- reaction Al(C2H5)3* → Al(C2H5)2* + C2H5* on Al-terminated θ-CuAl2(001) precovered with 2.2 dmap per nm², 1.83 nm² cell, dmap: 1-dimethylamino-2-propoxide: rev-vdW-DF2 (remark: this method missed its lab check on clean surfaces' barriers; the surface itself rearranges; it may split as it lands; the layer rearranges into a higher form than its reference, and a lower one may exist) activation barrier relative to the adsorbed reactant 0.99 eV
- ZnEt2 adsorbed on fluorinated monoclinic ZrO2(-111), with 18.0 F per nm², molecular adsorption, coverage 0.75 nm⁻²: ωB97M-V//r2SCAN+rVV10 (remark: not checked against measurements; the surface is metastable, as it has a lower form; a bond of the surface opens) electronic adsorption energy ΔE_ads, exothermic negative -0.64 eV
- amorphous Al2O3 with 7.2 OH/nm², reaction O-H* + Hf(MeCp)2Me2 → O-Hf(MeCp)2Me* + CH4 (Hf(MeCp)2Me2 = dimethylbis(methylcyclopentadienyl)hafnium), surface cell area 2.22 nm²: rev-vdW-DF2//r2SCAN+rVV10 (remark: not checked against measurements; one patch of a glass that a learned potential made; the slab has a lower form) reaction energy from the separated reactants to the adsorbed products -2.69 eV, reaction energy from the separated reactants to the separated products -2.48 eV, by-product desorption energy 0.21 eV
- a-InGaZnO (In:Ga:Zn = 1:1:2) with one O atom replaced by N, O site originally coordinated by Ga (1.83 Å) and three Zn (1.95, 1.97, 2.05 Å), EF at the CBM, referenced to ½N2 and ½O2: HSE06 (relaxed in HSE06) (remark: a learned potential made the glass; not checked against measurements, and a related check on crystals missed; one site in one model) formation energy in charge state +1 6.55 eV, formation energy in charge state 0 4.98 eV, formation energy in charge state -1 3.70 eV
- amorphous In-Ga-O with In:Ga = 3:1, In atom (bonded to 6 O at 2.10 to 2.41 Å) (the lower in coupling of 2 such), pristine, quenched model 4: r2SCAN with semicore states (remark: such values missed their lab check, which had only other elements; a learned potential made the glass) C_Q(¹¹⁵In) -155 MHz
- the reaction Mo(NH)Cl2* → MoCl2* + NH* on Mo/N-terminated β-Mo2N(001): optB88-vdW//rev-vdW-DF2 (remark: this method puts whole depositions too far uphill) surface reaction energy ΔE, each adsorbate in its own cell -0.19 eV
- SiB3 in No. 74: r2SCAN+rVV10//rev-vdW-DF2 (remark: not checked against measurements) formation energy per atom -0.04 eV per atom
- one Co atom on free-standing monolayer 1H-WS2 with a vacancy of one W and three of its S neighbours (cut from the upper face), where it lands from above, in a periodic sheet of 77 atoms: r2SCAN+rVV10 top filled electronic level, measured from the vacuum level on the side where the atom sits -5.71 eV, E_LUMO vs. vacuum level on the side with the atom -5.26 eV
- ZB Al0.67Sc0.33N:Ca,O (8.33% of cations replaced by Ca, 8.33% of anions by O), σ = 0, single SQS configuration, Al28Sc16Ca4N44O4: r2SCAN+rVV10 mean Bader charge on Al atoms 2.48 e, mean Bader charge on Sc atoms 1.87 e, mean Bader charge on Ca atoms 1.45 e, mean Bader charge on N atoms -2.25 e, mean Bader charge on O atoms -1.59 e
- thermal ALD of RuAl on Al-terminated RuAl(100) using Ru3(CO)12, Al(CH3)2Cl and H2 in sequence, doses: 10 Pa for 2 s then 100 Pa for 10 s then 100 Pa for 10 s, with 5 s purges: a mean-field microkinetic model on optB88-vdW//rev-vdW-DF2 (worse than guessing on published processes) (remark: this model missed its lab check; growth from the precursor alone may be false; the model has no sink for the precursor's carbon, so any that stays limits growth; no growth of RuAl, with solid Al2O3 favoured; that may be false, as this functional puts deposition too far uphill; not yet steady) net Al deposition per ALD cycle at 300 °C 0.049 atoms/nm², net Ru deposition per ALD cycle at 300 °C 0.00 atoms/nm²
- gaseous WOF, name: fluorooxotungsten: r2SCAN-D4//ωB97X-D3(BJ) (remark: not checked against measurements) VIE 9.55 eV, adiabatic ionisation potential (AIP) 8.74 eV, EA_v 1.45 eV
- fcc Cu(111) leads across roughly 10 Å of liquid-quenched W2B, lowest-E of 3 small samples, bottom → top, close-packed rows ∥, leads aligned: DFT (r2SCAN) (remark: a learned potential made the glass; the film has reacted with the leads) net sheet charge density of the lower Cu (Bader partitioning) -1.5 e/nm², net Bader charge per unit area of the W2B 1.4 e/nm², net charge per unit area of the top Cu from Bader analysis 0.1 e/nm²
- gas-phase dissociative ionization e⁻ + BCl2(OPh) → BCl2⁺ + OPh + 2 e⁻: r2SCAN-D4//ωB97X-D3(BJ) (remark: not checked against measurements) thermochemical reaction threshold ΔE(0 K) 12.06 eV
- GaMe3 adsorbed on TiN(111), with a full layer of O in the places of the next N, coverage 1.08 per nm², reacted: split into GaC2H6 (on O) and CH3 (on Ti), 1 Ga-C bond opened: r2SCAN+rVV10 (remark: not checked against measurements; an idealized termination; other products may be lower) E_ads for reactive adsorption from the gas phase (negative if exothermic) -1.06 eV
- amorphous HfO2 with 6.7 OH per nm², C6H6 adsorbed, 1.19 nm² cell: optB88-vdW//r2SCAN+rVV10 (remark: not checked against measurements; one patch of a glass that a learned potential made) E_ads of the molecule (negative = bound) -0.78 eV
- low-density amorphous structure of InGaZnO4 at 5.24 grams per cubic centimetre, O atom (bonded to 1 In, 1 Ga and 2 Zn; 2.94 Å from the defect) at an O vacancy holding one H (charge -1; as H on metal; the missing O was bonded to 1 Ga and 2 Zn; nearest metals Zn at 1.6 Å, Ga at 1.7 Å, Zn at 2.1 Å, Zn at 2.8 Å and Zn at 3.7 Å): DFT (r2SCAN) (remark: not checked against measurements; a learned potential made the glass; it may ionize in a larger cell; metals trap two of the electrons, and in HSE06 such forms are almost never as stable as charge +1; without the cell's charged background, about 0.2 eV higher per unit of positive charge; with the core hole its sign may differ) initial-state contribution to the O 1s binding energy shift from the average over O atoms in the defect-free film 0.16 eV, initial-state O 1s core-level binding energy shift relative to the same atom in the defect-free structure -0.26 eV
- single gas-phase pair of neutral C and Co atoms, zero of energy at infinitely separated atoms, lowest electronic state obtained: scalar-relativistic ωB97M-V (remark: not checked against measurements) interaction potential at an internuclear distance of 0.35 Å 919.6 eV, interaction potential at an internuclear distance of 0.4 Å 657.9 eV, interaction potential at an internuclear distance of 0.45 Å 476.9 eV, interaction potential at an internuclear distance of 0.5 Å 345.6 eV, interaction potential at an internuclear distance of 0.6 Å 178.7 eV, interaction potential at an internuclear distance of 0.7 Å 92.07 eV
- surface reaction O2_ads → 2 O_ads at the Al/Sc-terminated (111) surface of Al3Sc: harmonic transition-state theory on r2SCAN+rVV10//rev-vdW-DF2 (remark: the same calculation in rev-vdW-DF2 missed its lab check on barriers; it probably has a faster way to split) log10 of the forward rate constant in s⁻¹ at 200 °C 12.8, log10 of the forward rate constant in s⁻¹ at 300 °C 12.8, log10 of the forward rate constant in s⁻¹ at 400 °C 12.8, log10(k_rev/s⁻¹) at 300 °C, per site at unit coverages -37.8, log10 γ at 300 °C, γ = reaction probability per gas-surface collision 0.0
- gaseous SiHBr2⁻, singlet, anion of: dibromosilyl radical: ωB97X-D3(BJ) r(Si-H) 1.524 Å, distance from central Si to ligand Br 2.382 Å, Br–Si–Br interatomic angle 99 deg, Br–Si–H interatomic angle 92 deg
- reaction H2O* + O* → 2 OH* on Si-terminated IrSi(011) (axes b < a < c): harmonic transition-state theory on RPBE//rev-vdW-DF2 common logarithm of the rate constant of the forward reaction in s⁻¹ per site, at 200 °C and unit coverages 13.0, common logarithm of the rate constant of the forward reaction in s⁻¹ per site, at 300 °C and unit coverages 13.1, common logarithm of the rate constant of the forward reaction in s⁻¹ per site, at 400 °C and unit coverages 13.1, log10(k_rev/s⁻¹) at 300 °C, per site at unit coverages -5.4
- a-InGaZnO (In:Ga:Zn = 10:1:1) with one O atom replaced by N, at the position of a host O atom formerly bound to In (2.09 Å), In (2.15 Å) and In (2.18 Å): HISS (remark: a learned potential made the glass; not checked against measurements, and a related check on crystals missed; one site in one model) (+/-) defect level below the bottom of the conduction band 0.81 eV, (+/-) defect level above the top of the valence band 2.17 eV
- pristine Ru(0001) surface, reaction Ti(NMe2)4 → Ti(NMe2)3* + NMe2* (dissociative adsorption), 1.01 nm² supercell: rev-vdW-DF2//r2SCAN+rVV10 (remark: r2SCAN+rVV10 missed its lab check on barriers) activation energy with respect to the adsorbed reactant 0.76 eV, relative energy of the transition state (zero = separated reactants) -2.26 eV, Ea,rev 0.16 eV, overall activation energy, largest rise from any state to a later one 0.76 eV
- a-InGaZnO (In:Ga:Zn = 5:1:3), 8 Ga atoms, pristine, quenched model 4: HSE06 on r2SCAN geometries (remark: such values missed their lab check; a learned potential made the glass) overall mean magnitude of the ⁷¹Ga NMR quadrupolar coupling C_Q 15.3 MHz, average magnitude of C_Q(⁷¹Ga) for the 6 Ga atoms bonded to 4 O 15.4 MHz
- a (001) superlattice of anatase TiO2 and HfO2, 2 and 2 cation planes in turn, stress-free, space group P21/m, the ideal anatase cell's axes a ≤ b, single domain at 0 K and fixed strain: DFT (LDA) (remark: the same calculation in r2SCAN+rVV10 missed its lab check) out-of-plane dielectric constant between fields of ±1 MV/cm 16.5, polarization change ΔP⊥ under 1 MV/cm applied normal to the layers 1.37 μC/cm2, energy-storage density W at E = 1 MV/cm (E ⊥ layers) 0.69 J/cm³